HSE06 on r²SCAN geometries predicts that a Zn atom (bonded to 3 O; to 4 O without the defect; 1.98 Å from the defect) at an O vacancy (charge 0; the missing O was bonded to 2 In and 2 Zn; nearest metals In at 1.4 Å, Zn at 2.0 Å, Zn at 2.0 Å, Zn at 3.3 Å and Ga at 3.3 Å) in amorphous InGaZnO<sub>4</sub> cooled from the melt at 270 K/ps (remark: such values missed their lab check; a learned potential made the glass; the structure isn't a minimum in HSE06; includes a lasting rearrangement of the glass; the sign means little, as η is near 1) has a ⁶⁷Zn NQCC (C_Q) of -18.3 MHz.